Simulation summary

PET-OMAD-S (machine-learned potential) run on tetragonal BeZn3S4 [I-42m] (remark: without LO-TO splitting) finished: highest-frequency Γ mode without LO–TO splitting = 532 cm⁻¹
HSE06+D3 run on orthorhombic copper(I) dicyanamide [Cmcm], biaxially strained by +1% in the (010) plane finished: volume = 14.6 Å^3/atom
PBEsol run on B2 PdCu finished: incompressibility = 187 GPa
r2SCAN+D3(BJ) run on AgNa2LaI6 [R3], on the lattice of KNa2LaI6 finished: computed lowest direct band-gap energy E_dir = 3.370 eV